Simulation summary

Mo–H bond scission of MoH* to Mo* + H* over Mo(321) by harmonic transition-state theory on r²SCAN+rVV10//rev-vdW-DF2 (remark: the same calculation in rev-vdW-DF2 missed its lab check on barriers) => log10 of the forward rate constant in s⁻¹ (200 °C) 11.5, log10 of the forward rate constant in s⁻¹ (300 °C) 11.8, log10 of the forward rate constant in s⁻¹ (400 °C) 12.0, log10 of the backward rate constant in s⁻¹ (300 °C, per site at unit coverages) 11.1
reaction Pt(MeCp)(CH3)3* → Pt(cyclo[C(CH2)CHCHCHCH])(CH3)3* + H* on Si-terminated PtSi(011) (axes b < a < c) by harmonic transition-state theory on optB88-vdW//rev-vdW-DF2 (remark: the same calculation in rev-vdW-DF2 missed its lab check on barriers) => log10 of the forward rate constant in s⁻¹ (200 °C) 5.2, log10 of the forward rate constant in s⁻¹ (300 °C) 6.5, log10 of the forward rate constant in s⁻¹ (400 °C) 7.5, log10 of the reaction probability per collision from the gas (300 °C) -2.4
dissociation of adsorbed SiH₂N(C(CH₃)(NCH(CH₃)₂))(CH(CH₃)₂) into adsorbed iPr-amd and adsorbed SiH₂ on Co/Si-terminated CoSi(100), iPr-amd: N,N'-diisopropylacetamidinate by harmonic transition-state theory on optB88-vdW//rev-vdW-DF2 (remark: the same calculation in rev-vdW-DF2 missed its lab check on barriers) => log10 of the forward rate constant in s⁻¹ (200 °C) 8.6, log10 of the forward rate constant in s⁻¹ (300 °C) 9.2, log10 of the forward rate constant in s⁻¹ (400 °C) 9.6, log10 of the backward rate constant in s⁻¹ (300 °C, per site at unit coverages) 7.4
RhO(acac)* → Rh(acac)* + O* on the Rh(211) surface, acac: acetylacetonate by harmonic transition-state theory on r²SCAN+rVV10//rev-vdW-DF2 (remark: the same calculation in rev-vdW-DF2 missed its lab check on barriers; the slab's lower magnetic state isn't used) => log10 of the forward rate constant in s⁻¹ (200 °C) 7.1, log10 of the forward rate constant in s⁻¹ (300 °C) 8.1, log10 of the forward rate constant in s⁻¹ (400 °C) 8.8, log10 of the backward rate constant in s⁻¹ (300 °C, per site at unit coverages) 8.7
surface reaction CuI(ads) → Cu(ads) + I(ads) on Al-terminated θ-CuAl₂(001) by harmonic transition-state theory on RPBE//rev-vdW-DF2 (remark: the saddle has no imaginary mode on a rigid slab; the surface itself rearranges) => log10 of the forward rate constant in s⁻¹ (200 °C) 7.5, log10 of the forward rate constant in s⁻¹ (300 °C) 8.3, log10 of the forward rate constant in s⁻¹ (400 °C) 8.9, log10 of the reaction probability per collision from the gas (300 °C) 0.0
reaction Ti(CH3CH(CH2)CH3)F3* + H* → TiF3* + CH3CH(CH3)CH3* on Al-terminated γ-TiAl(110) by harmonic transition-state theory on optB88-vdW//rev-vdW-DF2 (remark: the same calculation in rev-vdW-DF2 missed its lab check on barriers; a much lower path may exist) => log10 of the forward rate constant in s⁻¹ (200 °C, per site at unit coverages) 0.7, log10 of the forward rate constant in s⁻¹ (300 °C, per site at unit coverages) 3.0, log10 of the forward rate constant in s⁻¹ (400 °C, per site at unit coverages) 4.6, log10 of the backward rate constant in s⁻¹ (300 °C, per site at unit coverages) 5.2
reaction of Co(CH₂CHCH₂)* with O* forming Co* and CH₂CHCH₂O* on Co(0001) by harmonic transition-state theory on RPBE//rev-vdW-DF2 (remark: the saddle is only one stage's, and another may be higher; DFT didn't follow the whole path) => log10 of the forward rate constant in s⁻¹ (200 °C, per site at unit coverages) -4.9, log10 of the forward rate constant in s⁻¹ (300 °C, per site at unit coverages) -1.8, log10 of the forward rate constant in s⁻¹ (400 °C, per site at unit coverages) 0.4, log10 of the backward rate constant in s⁻¹ (300 °C, per site at unit coverages) 4.9
bond-breaking step that turns adsorbed SiI₃ into adsorbed SiI₂ plus iodine adatom on Ni/Si-terminated NiSi(111) by harmonic transition-state theory on rev-vdW-DF2 (remark: this method missed its lab check on barriers) => log10 of the forward rate constant in s⁻¹ (200 °C) 12.2, log10 of the forward rate constant in s⁻¹ (300 °C) 12.2, log10 of the forward rate constant in s⁻¹ (400 °C) 12.3
reaction (Cp)* → cyclo[CCHCHCHCH]* + H* on N-terminated ε-TaN(10-11) by harmonic transition-state theory on optB88-vdW//rev-vdW-DF2 (remark: the same calculation in rev-vdW-DF2 missed its lab check on barriers) => log10 of the forward rate constant in s⁻¹ (200 °C) 6.1, log10 of the forward rate constant in s⁻¹ (300 °C) 7.3, log10 of the forward rate constant in s⁻¹ (400 °C) 8.2, log10 of the backward rate constant in s⁻¹ (300 °C, per site at unit coverages) 0.2
F–H bond scission of HF* to F* + H* over Cu(111) by harmonic transition-state theory on optB88-vdW//rev-vdW-DF2 (remark: the same calculation in rev-vdW-DF2 missed its lab check on barriers) => log10 of the forward rate constant in s⁻¹ (200 °C) 3.9, log10 of the forward rate constant in s⁻¹ (300 °C) 5.3, log10 of the forward rate constant in s⁻¹ (400 °C) 6.2, log10 of the backward rate constant in s⁻¹ (300 °C, per site at unit coverages) 4.7, log10 of the reaction probability per collision from the gas (300 °C) -6.7
decomposition of surface-bound SiF₂ to surface-bound SiF and fluorine adatom on Ir(211) by harmonic transition-state theory on rev-vdW-DF2 (remark: this method missed its lab check on barriers) => log10 of the forward rate constant in s⁻¹ (200 °C) 3.9, log10 of the forward rate constant in s⁻¹ (300 °C) 5.4, log10 of the forward rate constant in s⁻¹ (400 °C) 6.5, log10 of the backward rate constant in s⁻¹ (300 °C, per site at unit coverages) 6.1, log10 of the reaction probability per collision from the gas (300 °C) 0.0
cyclo[C(CHCH)CHCHCHCHCH](ads) + O(ads) → cyclo[C(CHC)CHCHCHCHCH](ads) + OH(ads) on Ru(10-15) by harmonic transition-state theory on rev-vdW-DF2 (remark: this method missed its lab check on barriers) => log10 of the forward rate constant in s⁻¹ (200 °C, per site at unit coverages) 0.9, log10 of the forward rate constant in s⁻¹ (300 °C, per site at unit coverages) 3.0, log10 of the forward rate constant in s⁻¹ (400 °C, per site at unit coverages) 4.5, log10 of the backward rate constant in s⁻¹ (300 °C, per site at unit coverages) 1.4
the reaction CH3NC(CH3)N* → CH3CNCH3* + N* on Ru/Si-terminated CsCl-type RuSi(110) by harmonic transition-state theory on optB88-vdW//rev-vdW-DF2 (remark: the same calculation in rev-vdW-DF2 missed its lab check on barriers) => log10 of the forward rate constant in s⁻¹ (200 °C) 7.7, log10 of the forward rate constant in s⁻¹ (300 °C) 8.5, log10 of the forward rate constant in s⁻¹ (400 °C) 9.0, log10 of the backward rate constant in s⁻¹ (300 °C, per site at unit coverages) 9.4
dissociation step *CH₃CH(C)NCHCNCCH → *CH₃CH(C)NCHCNC + *CH on the (111) facet of Ni by harmonic transition-state theory on r²SCAN+rVV10//rev-vdW-DF2 (remark: the same calculation in rev-vdW-DF2 missed its lab check on barriers; the saddle has no imaginary mode on a rigid slab; the surface itself rearranges) => log10 of the forward rate constant in s⁻¹ (200 °C) 3.4, log10 of the forward rate constant in s⁻¹ (300 °C) 5.0, log10 of the forward rate constant in s⁻¹ (400 °C) 6.1, log10 of the backward rate constant in s⁻¹ (300 °C, per site at unit coverages) 3.0
H abstraction from adsorbed cyclo[CH₂CH₂CH₂CH₂CH₂] giving adsorbed cyclo[CH₂CH₂CH₂CH₂CH] and adsorbed H on Si-terminated C54-TiSi₂(111) by harmonic transition-state theory on rev-vdW-DF2 (remark: this method missed its lab check on barriers) => log10 of the forward rate constant in s⁻¹ (200 °C) -2.3, log10 of the forward rate constant in s⁻¹ (300 °C) 0.0, log10 of the forward rate constant in s⁻¹ (400 °C) 1.7, log10 of the backward rate constant in s⁻¹ (300 °C, per site at unit coverages) 1.2, log10 of the reaction probability per collision from the gas (300 °C) -12.4
bond-breaking step that turns adsorbed CNH₂ into adsorbed CNH plus hydrogen adatom on Al/Rh-terminated RhAl(110) by harmonic transition-state theory on rev-vdW-DF2 (remark: this method missed its lab check on barriers; a much lower path may exist) => log10 of the forward rate constant in s⁻¹ (200 °C) 0.4, log10 of the forward rate constant in s⁻¹ (300 °C) 2.6, log10 of the forward rate constant in s⁻¹ (400 °C) 4.2, log10 of the backward rate constant in s⁻¹ (300 °C, per site at unit coverages) -1.3
decomposition of adsorbed Mo(NH₂)(CO)₃ to adsorbed Mo(NH₂)(CO)₂ and CO over the Mo/N-terminated (001) surface of β-Mo₂N by harmonic transition-state theory on RPBE//rev-vdW-DF2 => log10 of the forward rate constant in s⁻¹ (200 °C) 9.2, log10 of the forward rate constant in s⁻¹ (300 °C) 9.8, log10 of the forward rate constant in s⁻¹ (400 °C) 10.2
reaction (Cp)* → CHCHCHCHCH* on Si-terminated CoSi2(111) by harmonic transition-state theory on optB88-vdW//rev-vdW-DF2 (remark: the same calculation in rev-vdW-DF2 missed its lab check on barriers) => log10 of the forward rate constant in s⁻¹ (200 °C) 3.5, log10 of the forward rate constant in s⁻¹ (300 °C) 5.1, log10 of the forward rate constant in s⁻¹ (400 °C) 6.2, log10 of the backward rate constant in s⁻¹ (300 °C) 4.4
the reaction CH3CH* → CH3C* + H* on Al/Co-terminated CoAl(110) by harmonic transition-state theory on r²SCAN+rVV10//rev-vdW-DF2 (remark: the same calculation in rev-vdW-DF2 missed its lab check on barriers; the slab's lower magnetic state isn't used) => log10 of the forward rate constant in s⁻¹ (200 °C) 13.0, log10 of the forward rate constant in s⁻¹ (300 °C) 13.0, log10 of the forward rate constant in s⁻¹ (400 °C) 12.9, log10 of the backward rate constant in s⁻¹ (300 °C, per site at unit coverages) 5.3
the reaction MoI4* + H* → MoI3* + HI* on Si-terminated Mo3Si(110) by harmonic transition-state theory on RPBE//rev-vdW-DF2 (remark: the barrier may be too low, as DFT didn't follow the whole path) => log10 of the forward rate constant in s⁻¹ (200 °C, per site at unit coverages) 1.9, log10 of the forward rate constant in s⁻¹ (300 °C, per site at unit coverages) 4.2, log10 of the forward rate constant in s⁻¹ (400 °C, per site at unit coverages) 5.8, log10 of the backward rate constant in s⁻¹ (300 °C, per site at unit coverages) 3.7
the reaction SiCl2CH3* → SiClCH3* + Cl* on Ni-terminated δ-Ni2Si(100) (axes b < a < c) by harmonic transition-state theory on RPBE//rev-vdW-DF2 => log10 of the forward rate constant in s⁻¹ (200 °C) 9.9, log10 of the forward rate constant in s⁻¹ (300 °C) 10.4, log10 of the forward rate constant in s⁻¹ (400 °C) 10.7, log10 of the backward rate constant in s⁻¹ (300 °C, per site at unit coverages) 9.9
*Al(Me-amd)Cl → *AlCl + *Me-amd on NiAl(110) (Al/Ni termination), Me-amd: N,N'-dimethylacetamidinate by harmonic transition-state theory on optB88-vdW//rev-vdW-DF2 (remark: the same calculation in rev-vdW-DF2 missed its lab check on barriers; no saddle was found on the path) => log10 of the forward rate constant in s⁻¹ (200 °C) 6.1, log10 of the forward rate constant in s⁻¹ (300 °C) 7.3, log10 of the forward rate constant in s⁻¹ (400 °C) 8.0, log10 of the backward rate constant in s⁻¹ (300 °C, per site at unit coverages) 12.2
loss of one Cl atom from adsorbed SiClCH₃ to the surface, forming SiCH₃* and Cl*, on Si-terminated NiSi₂(111) by harmonic transition-state theory on optB88-vdW//rev-vdW-DF2 (remark: the same calculation in rev-vdW-DF2 missed its lab check on barriers) => log10 of the forward rate constant in s⁻¹ (200 °C) 10.3, log10 of the forward rate constant in s⁻¹ (300 °C) 10.7, log10 of the forward rate constant in s⁻¹ (400 °C) 11.0, log10 of the backward rate constant in s⁻¹ (300 °C, per site at unit coverages) 8.6
the reaction WH2* → WH* + H* on W(110) by harmonic transition-state theory on optB88-vdW//rev-vdW-DF2 (remark: the same calculation in rev-vdW-DF2 missed its lab check on barriers) => log10 of the forward rate constant in s⁻¹ (200 °C) 7.3, log10 of the forward rate constant in s⁻¹ (300 °C) 8.4, log10 of the forward rate constant in s⁻¹ (400 °C) 9.1, log10 of the backward rate constant in s⁻¹ (300 °C, per site at unit coverages) 10.4
bond cleavage in SiH₃SiH₂SiH₂* yielding SiH₂SiH₂* and SiH₃* on a hexagonal MoSi₂(10-11) surface terminated by Si atoms by harmonic transition-state theory on rev-vdW-DF2 (remark: this method missed its lab check on barriers; a bond is so stretched that an adsorbate may be little more than its pieces; only an estimate, as no saddle converged; further bonds break past the saddle) => log10 of the forward rate constant in s⁻¹ (200 °C) 4.2, log10 of the forward rate constant in s⁻¹ (300 °C) 5.7, log10 of the forward rate constant in s⁻¹ (400 °C) 6.8
loss of one H atom from adsorbed AlHCl₂ to the surface, forming AlCl₂* and H*, on Al-terminated RuAl(100) by harmonic transition-state theory on rev-vdW-DF2 (remark: this method missed its lab check on barriers) => log10 of the forward rate constant in s⁻¹ (200 °C) 2.2, log10 of the forward rate constant in s⁻¹ (300 °C) 4.2, log10 of the forward rate constant in s⁻¹ (400 °C) 5.7, log10 of the backward rate constant in s⁻¹ (300 °C, per site at unit coverages) 11.0, log10 of the reaction probability per collision from the gas (300 °C) 0.0